First-principles data

Within DFT-LDA, FeOBr (space group P2/c) is found to have a net magnetization of 0.00 μB per atom.
Se4Ta2Ti (space group C2/m) was studied in BLYP, where its net magnetization equals 0.18 μB per atom.
Co2Ga2Se5 (space group P-3m1) (in the Mn2Ga2Se5 lattice) was studied in BEEF-vdW, where its net magnetization equals 0.22 μB per atom.
AgCr4HgSe8 (space group F-43m) (parallel magnetic moments) was studied in TM, where its net magnetization equals 0.80 μB per atom.
Within PBEsol+SOC, PuRh2Si2 (space group I4/mmm) (+3% equibiaxial strain in (100), other strain components zero) (remark: not the ground state) is found to have a net magnetization of 0.98 μB per atom.
Within AM05, Ag2FeS4Si (space group Pc) (AFM ↑↓↑↓) is found to have a net magnetization of 0.00 μB per atom.
MnO4Rb3 (space group I-42m) (under an applied pressure of 1 GPa) was studied in r²SCAN, where its net magnetization equals 0.25 μB per atom.
MnSe4Si (space group C2/m) (-0.5% equibiaxial strain in (100)) was studied in r2SCAN+rVV10, where its net magnetization equals 0.49 μB per atom.
FePt5 (space group C2/m) (+2% equibiaxial strain in (100)) was studied in MS-PBEl, where its net magnetization equals 0.78 μB per atom.
Within r²SCAN, CeRbS2 (space group R-3m) (strained +6.75% in shear between [11-20] and [0001]) is found to have a net magnetization of 0.25 μB per atom.
CoNi2Sn (space group P4/mmm) was studied in DFT-LDA, where its net magnetization equals 0.22 μB per atom.
Within rVV10, Mn4NiPd3 (space group I4/mmm) (in the Mn4Co3Ni lattice) is found to have a net magnetization of 2.06 μB per atom.
La2NiSnO6 (space group P4/mmm) was studied in revTPSS, where its net magnetization equals 0.18 μB per atom.
FeS5Ta2Te (space group Cm) was studied in rVV10, where its net magnetization equals 0.23 μB per atom.
Sc2TiLaO6 (space group R3) was studied in DFT-LDA, where its net magnetization equals 0.10 μB per atom.
Within GGA-PBEsol, Eu2CdAsSb (space group Cmc21) is found to have a net magnetization of 2.80 μB per atom.
HfZrCo2Pt2Zn2 (space group P-4m2) was studied in GGA-PBEsol, where its net magnetization equals 0.24 μB per atom.
Within HSEsol, AlCr (space group Pm-3m) is found to have a net magnetization of 0.00 μB per atom.
Within HSE, CoMoRu3Ti3 (space group P4mm) (+3% equibiaxial strain in (100), other strain components zero) is found to have a net magnetization of 0.31 μB per atom.
CoGe2Ni2W (space group P4mm) (in the WPdNi2Ge2 lattice) was studied in HISS, where its net magnetization equals 0.50 μB per atom.
Ho2CN2O2 (space group P-3m1) was studied in PBEsol+SOC, where its net magnetization equals 1.11 μB per atom.
Within PBEsol+SOC, ErRbS2 (space group R-3m) (under an applied pressure of 2 GPa) is found to have a net magnetization of 0.72 μB per atom.
AlCo7Nb3Ti (space group R3m) was studied in GGA-PBEsol, where its net magnetization equals 0.09 μB per atom.
Within PBEsol+SOC, Al2AuCo2FeTi2 (space group P-4m2) (remark: not the ground state) is found to have a net magnetization of 0.14 μB per atom.
Co2NpSi2 (space group I4/mmm) was studied in PBEsol+SOC (remark: not the ground state), where its net magnetization equals 0.65 μB per atom.
Within PBEsol+SOC, As2Co2Y (space group I4/mmm) is found to have a net magnetization of 0.29 μB per atom.
IrLaO6Sb (space group P312) (-3% equibiaxial strain in (0001)) was studied in vdW-DF2, where its net magnetization equals 0.11 μB per atom.
Within TASK, Al2CrNiRh4 (space group P4/mmm) is found to have a net magnetization of 0.64 μB per atom.
Co3Fe2V3 (space group Pm) (in the Mn3Fe2Co3 lattice) was studied in GGA-PBEsol, where its net magnetization equals 0.00 μB per atom.
Within WC, FeGe2Mn (space group P4/mmm) is found to have a net magnetization of 0.14 μB per atom.
Within HSE, Cs2MnF6 (space group P-3m1) (-1% biaxial strain in the (0001) plane) is found to have a net magnetization of 0.33 μB per atom.
Mn2N (space group Pnnm) was studied in GGA-PBEsol, where its net magnetization equals 1.20 μB per atom.